First-principles data

crystal & symmetry & system & functional & remark & result \\
\hline
IrSi & Pnma & H migration by the interstitial mechanism, no tunneling, in the fastest direction, along [010], under 1 bar of H2, as if the solution stayed dilute and no compound formed & r2SCAN+rVV10 + harmonic transition-state theory on rescaled r2SCAN geometries and vibrations & not checked against measurements & log10 of the permeability in atoms/(m s) (100 °C) 5.6; log10 of the permeability in atoms/(m s) (400 °C) 11.7; log10 of the permeability in atoms/(m s) (800 °C) 14.5 \\
RuSi & Pm-3m & B migration by the interstitial mechanism, under 1 bar each of B2H6 and H2, as if the solution stayed dilute and no compound formed & r2SCAN+rVV10 + harmonic transition-state theory on rescaled r2SCAN geometries and vibrations & not checked against measurements & log10 of the permeability in atoms/(m s) (100 °C) -30.3; log10 of the permeability in atoms/(m s) (400 °C) -4.3; log10 of the permeability in atoms/(m s) (800 °C) 7.8 \\
OsAl & Pm-3m, No. 221 & B diffusing interstitially, P_B₂H₆ = P_H₂ = 1 bar, hypothetical dilute solution with compound formation suppressed & RPBE + harmonic transition-state theory on rescaled r2SCAN geometries and vibrations & not checked against measurements & log10 of the permeability in atoms/(m s) (100 °C) -6.7 \\
wolfram & Im-3m, No. 229 & F diffusing interstitially, P_F₂ = 1 bar, hypothetical dilute solution with compound formation suppressed & PBEsol + harmonic transition-state theory on rescaled r2SCAN geometries and vibrations & not checked against measurements & log10 of the permeability in atoms/(m s) (100 °C) -26.7; log10 of the permeability in atoms/(m s) (400 °C) -6.9; log10 of the permeability in atoms/(m s) (800 °C) 2.4 \\
Ni & Fm-3m & C migration by the interstitial mechanism, ferromagnetic, under 1 bar each of CH4 and H2, as if the solution stayed dilute and no compound formed & r2SCAN + harmonic transition-state theory on rescaled RPBE geometries and vibrations & the same calculation in RPBE missed its lab check on diffusivities; this functional tends to overestimate metals' moments & log10 of the permeability in atoms/(m s) (100 °C) -22.2; log10 of the permeability in atoms/(m s) (400 °C) 0.4; log10 of the permeability in atoms/(m s) (800 °C) 11.2 \\
cobalt monoaluminide & Pm-3m, No. 221 & F diffusing interstitially, P_HF = P_H₂ = 1 bar, hypothetical dilute solution with compound formation suppressed & RPBE + harmonic transition-state theory on rescaled r2SCAN geometries and vibrations & not checked against measurements; run without spin, though r2SCAN would give the crystal moments & log10 of the permeability in atoms/(m s) (100 °C) -40.3; log10 of the permeability in atoms/(m s) (400 °C) -14.3; log10 of the permeability in atoms/(m s) (800 °C) -2.2 \\
dinickel silicide & Pnma, No. 62 & F diffusing interstitially, along [010], the fastest diffusion direction, p(HF) = p(H₂) = 1 bar, assuming a dilute solution and no compound formation & r2SCAN + harmonic transition-state theory & not checked against measurements & log10 of the permeability in atoms/(m s) (100 °C) -39.3; log10 of the permeability in atoms/(m s) (400 °C) -14.1; log10 of the permeability in atoms/(m s) (800 °C) -2.3 \\
titanium & P6₃/mmc, No. 194 & C diffusing interstitially, along the fastest axis, parallel to the (001) plane, CH₄ and H₂ partial pressures of 1 bar each, dilute-solution approximation, compound formation neglected & r2SCAN+rVV10 + harmonic transition-state theory on rescaled r2SCAN geometries and vibrations & the same calculation in r2SCAN missed its lab check on diffusivities; beyond the dilute limit, so only a formal value & log10 of the permeability in atoms/(m s) (100 °C) 16.3; log10 of the permeability in atoms/(m s) (400 °C) 21.5; log10 of the permeability in atoms/(m s) (800 °C) 24.2 \\
TiSi & Pnma & B migration by the interstitial mechanism, in the fastest direction, along [010], under 1 bar each of B2H6 and H2, as if the solution stayed dilute and no compound formed & r2SCAN + harmonic transition-state theory & not checked against measurements; beyond the dilute limit, so only a formal value & log10 of the permeability in atoms/(m s) (800 °C) 12.9 \\
ruthenium metal & P6₃/mmc, No. 194 & Br diffusing interstitially, along the fastest axis, parallel to the (001) plane, HBr and H₂ partial pressures of 1 bar each, dilute-solution approximation, compound formation neglected & PBEsol + harmonic transition-state theory on rescaled r2SCAN geometries and vibrations & not checked against measurements; the small cell strains the interstitial, raising its energy; the small cell strains the saddle, raising its energy & log10 of the permeability in atoms/(m s) (100 °C) -125.7; log10 of the permeability in atoms/(m s) (400 °C) -62.2; log10 of the permeability in atoms/(m s) (800 °C) -32.7 \\
Co & Fm-3m & N migration by the interstitial mechanism, ferromagnetic, under 1 bar each of NH3 and H2, as if the solution stayed dilute and no compound formed & RPBE + harmonic transition-state theory & this method missed its lab check on diffusivities & log10 of the permeability in atoms/(m s) (100 °C) -12.2; log10 of the permeability in atoms/(m s) (400 °C) 3.9; log10 of the permeability in atoms/(m s) (800 °C) 11.6 \\
Nb & Im-3m & C migration by the interstitial mechanism, under 1 bar each of CH4 and H2, as if the solution stayed dilute and no compound formed & PBEsol + harmonic transition-state theory on rescaled r2SCAN geometries and vibrations & the same calculation in r2SCAN missed its lab check on diffusivities; beyond the dilute limit, so only a formal value & log10 of the permeability in atoms/(m s) (100 °C) 7.5; log10 of the permeability in atoms/(m s) (400 °C) 16.6; log10 of the permeability in atoms/(m s) (800 °C) 21.0 \\
molybdenum & Im-3m, No. 229 & P diffusing interstitially, P_P2 = 1 bar, hypothetical dilute solution with compound formation suppressed & r2SCAN + harmonic transition-state theory & not checked against measurements; the barrier differs much at the rougher settings that chose the path & log10 of the permeability in atoms/(m s) (100 °C) -27.8; log10 of the permeability in atoms/(m s) (400 °C) -7.9; log10 of the permeability in atoms/(m s) (800 °C) 1.4 \\
molybdenum mononitride & Pnma, No. 62 & H diffusing interstitially, over-barrier hopping only, along [010], where transport is fastest, 1 bar H₂ atmosphere, treated as an ideal dilute solution without compound formation & r2SCAN+rVV10 + harmonic transition-state theory on rescaled r2SCAN geometries and vibrations & not checked against measurements; the defect's cell may have distorted, which slightly raises its energy & log10 of the permeability in atoms/(m s) (100 °C) -15.7; log10 of the permeability in atoms/(m s) (400 °C) 0.0; log10 of the permeability in atoms/(m s) (800 °C) 7.2 \\
NiAl & Pm-3m & O migration by the interstitial mechanism, under 1 bar each of H2O and H2, as if the solution stayed dilute and no compound formed & PBEsol + harmonic transition-state theory on rescaled r2SCAN geometries and vibrations & not checked against measurements; rough, as the barrier is comparable to kT & log10 of the permeability in atoms/(m s) (100 °C) -6.0; log10 of the permeability in atoms/(m s) (400 °C) 5.7; log10 of the permeability in atoms/(m s) (800 °C) 11.3 \\
dipalladium silicide & P-62m, No. 189 & N diffusing interstitially, along [001], the fastest diffusion direction, p(NH₃) = p(H₂) = 1 bar, assuming a dilute solution and no compound formation & PBEsol + harmonic transition-state theory on rescaled r2SCAN geometries and vibrations & not checked against measurements; one saddle of the network is mostly a move of host atoms, with an assumed prefactor & log10 of the permeability in atoms/(m s) (100 °C) -30.4; log10 of the permeability in atoms/(m s) (400 °C) -6.5; log10 of the permeability in atoms/(m s) (800 °C) 4.8 \\
WN & Pm-3m & F migration by the interstitial mechanism, at rest F takes a site of N and pushes that atom out, under 1 bar of F2, as if the solution stayed dilute and no compound formed & PBEsol + harmonic transition-state theory on rescaled r2SCAN geometries and vibrations & not checked against measurements; the lowest interstitial has a host atom off its site, which may take a high barrier to reach; in the undisturbed crystal it would dissolve less, bind to vacancies much more strongly and perhaps move faster; a lower path may have been missed; reaching this path from the most stable site may cost more; beyond the dilute limit, so only a formal value & log10 of the permeability in atoms/(m s) (100 °C) -32.4; log10 of the permeability in atoms/(m s) (400 °C) -10.0; log10 of the permeability in atoms/(m s) (800 °C) 0.4 \\
Pd & Fm-3m & Cl migration by the interstitial mechanism, under 1 bar each of HCl and H2, as if the solution stayed dilute and no compound formed & PBEsol + harmonic transition-state theory on rescaled r2SCAN geometries and vibrations & not checked against measurements; run without spin, though r2SCAN would give the crystal moments & log10 of the permeability in atoms/(m s) (100 °C) -47.9; log10 of the permeability in atoms/(m s) (400 °C) -18.9; log10 of the permeability in atoms/(m s) (800 °C) -5.3 \\
zirconium & P6₃/mmc, No. 194 & H diffusing interstitially, without tunneling correction, along the fastest diffusion direction, weak anisotropy, p(H₂) = 1 bar, dilute-solution approximation, compound formation ignored & RPBE + harmonic transition-state theory on rescaled r2SCAN geometries and vibrations & the same calculation in r2SCAN missed its lab check on activation energies; beyond the dilute limit, so only a formal value & log10 of the permeability in atoms/(m s) (100 °C) 17.8; log10 of the permeability in atoms/(m s) (400 °C) 18.6; log10 of the permeability in atoms/(m s) (800 °C) 18.9 \\
TaN & P-6m2 & He migration by the interstitial mechanism, in the fastest direction, along [001], under 1 bar of He, as if the solution stayed dilute and no compound formed & r2SCAN+rVV10 + harmonic transition-state theory on rescaled r2SCAN geometries and vibrations & not checked against measurements & log10 of the permeability in atoms/(m s) (100 °C) -68.7; log10 of the permeability in atoms/(m s) (400 °C) -31.0; log10 of the permeability in atoms/(m s) (800 °C) -13.5 \\
CuAl2 & I4/mcm & I migration by the interstitial mechanism, on the way I takes a site of Al and pushes that atom out, in the fastest direction, along [001], under 1 bar of I2, as if the solution stayed dilute and no compound formed & r2SCAN+rVV10 + harmonic transition-state theory on rescaled r2SCAN geometries and vibrations & not checked against measurements; the small cell strains the interstitial, raising its energy; the small cell strains the saddle, raising its energy; the whole cell distorts at a saddle, so it may depend much on the cell's size; one saddle of the network is mostly a move of host atoms, with an assumed prefactor & log10 of the permeability in atoms/(m s) (100 °C) -52.1; log10 of the permeability in atoms/(m s) (400 °C) -21.2; log10 of the permeability in atoms/(m s) (800 °C) -6.8 \\
TiAlN₂ & I4₁/amd, No. 141 & O diffusing interstitially, at rest O takes a site of N and pushes that atom out, in the fastest direction, within the (001) plane, under 1 bar of O2, as if the solution stayed dilute and no compound formed & r2SCAN+rVV10 + harmonic transition-state theory on rescaled r2SCAN geometries and vibrations & not checked against measurements & log10 of the permeability in atoms/(m s) (100 °C) -21.4; log10 of the permeability in atoms/(m s) (400 °C) -4.2; log10 of the permeability in atoms/(m s) (800 °C) 3.9 \\
nickel monosilicide & Pnma, No. 62 & N diffusing interstitially, along [100], where transport is fastest, 1 bar N₂ atmosphere, treated as an ideal dilute solution without compound formation & RPBE + harmonic transition-state theory on rescaled r2SCAN geometries and vibrations & not checked against measurements; one hop wasn't confirmed by a DFT saddle, so a barrier may be higher; reaching this path from the most stable site may cost more & log10 of the permeability in atoms/(m s) (100 °C) -22.6; log10 of the permeability in atoms/(m s) (400 °C) -4.9; log10 of the permeability in atoms/(m s) (800 °C) 3.4 \\
aluminium & Fm-3m, No. 225 & O diffusing interstitially, P_H₂O = P_H₂ = 1 bar, hypothetical dilute solution with compound formation suppressed & r2SCAN+rVV10 + harmonic transition-state theory on rescaled r2SCAN geometries and vibrations & the same calculation in r2SCAN missed its lab check on diffusivities; beyond the dilute limit, so only a formal value & log10 of the permeability in atoms/(m s) (100 °C) 22.0; log10 of the permeability in atoms/(m s) (400 °C) 21.6; log10 of the permeability in atoms/(m s) (800 °C) 21.5 \\
Mo₃Al & Pm-3n, No. 223 & O diffusing interstitially, P_O₂ = 1 bar, hypothetical dilute solution with compound formation suppressed & PBEsol + harmonic transition-state theory on rescaled r2SCAN geometries and vibrations & not checked against measurements & log10 of the permeability in atoms/(m s) (100 °C) 13.6; log10 of the permeability in atoms/(m s) (400 °C) 15.6; log10 of the permeability in atoms/(m s) (800 °C) 16.6 \\
AuAl2 & Fm-3m & Cl migration by the interstitial mechanism, under 1 bar of Cl2, as if the solution stayed dilute and no compound formed & PBEsol + harmonic transition-state theory on rescaled r2SCAN geometries and vibrations & not checked against measurements; the barrier differs much at the rougher settings that chose the path; reaching this path from the most stable site may cost more & log10 of the permeability in atoms/(m s) (100 °C) -14.9; log10 of the permeability in atoms/(m s) (400 °C) -0.2; log10 of the permeability in atoms/(m s) (800 °C) 6.6 \\
TiSi2 & Fddd & H migration by the interstitial mechanism, no tunneling, with a the shortest axis and c the longest, in the fastest direction, along [010], under 1 bar of H2, as if the solution stayed dilute and no compound formed & PBEsol + harmonic transition-state theory on rescaled r2SCAN geometries and vibrations & not checked against measurements & log10 of the permeability in atoms/(m s) (100 °C) 8.4; log10 of the permeability in atoms/(m s) (400 °C) 13.4; log10 of the permeability in atoms/(m s) (800 °C) 15.7 \\
Ti2AlN & P63/mmc & H migration by the interstitial mechanism, no tunneling, in the fastest direction, within the (001) plane, under 1 bar of H2, as if the solution stayed dilute and no compound formed & r2SCAN+rVV10 + harmonic transition-state theory on rescaled r2SCAN geometries and vibrations & not checked against measurements & log10 of the permeability in atoms/(m s) (100 °C) 12.9; log10 of the permeability in atoms/(m s) (400 °C) 15.6; log10 of the permeability in atoms/(m s) (800 °C) 16.9 \\
platinum & Fm-3m, No. 225 & B diffusing interstitially, P_B₂H₆ = P_H₂ = 1 bar, hypothetical dilute solution with compound formation suppressed & RPBE + harmonic transition-state theory on rescaled r2SCAN geometries and vibrations & the same calculation in r2SCAN missed its lab check on diffusivities; run without spin, though r2SCAN would give the crystal moments; beyond the dilute limit, so only a formal value & log10 of the permeability in atoms/(m s) (100 °C) 18.5; log10 of the permeability in atoms/(m s) (400 °C) 22.7; log10 of the permeability in atoms/(m s) (800 °C) 24.7 \\
copper & Fm-3m, No. 225 & O diffusing interstitially, P_H₂O = P_H₂ = 1 bar, hypothetical dilute solution with compound formation suppressed & PBEsol + harmonic transition-state theory on rescaled r2SCAN geometries and vibrations & the same calculation in r2SCAN missed its lab check on diffusivities & log10 of the permeability in atoms/(m s) (100 °C) -24.0; log10 of the permeability in atoms/(m s) (400 °C) -4.1; log10 of the permeability in atoms/(m s) (800 °C) 5.2 \\
titanium monoaluminide & P4/mmm, No. 123 & F diffusing interstitially, along [001], the fastest diffusion direction, p(HF) = p(H₂) = 1 bar, assuming a dilute solution and no compound formation & RPBE + harmonic transition-state theory on rescaled r2SCAN geometries and vibrations & not checked against measurements; run without spin, though r2SCAN would give the crystal moments & log10 of the permeability in atoms/(m s) (100 °C) -5.4; log10 of the permeability in atoms/(m s) (400 °C) 5.1; log10 of the permeability in atoms/(m s) (800 °C) 10.0 \\
titanium trialuminide & I4/mmm, No. 139 & Cl diffusing interstitially, along the fastest axis, parallel to the (001) plane, HCl and H₂ partial pressures of 1 bar each, dilute-solution approximation, compound formation neglected & RPBE + harmonic transition-state theory on rescaled r2SCAN geometries and vibrations & not checked against measurements & log10 of the permeability in atoms/(m s) (100 °C) -50.1; log10 of the permeability in atoms/(m s) (400 °C) -20.1; log10 of the permeability in atoms/(m s) (800 °C) -6.2 \\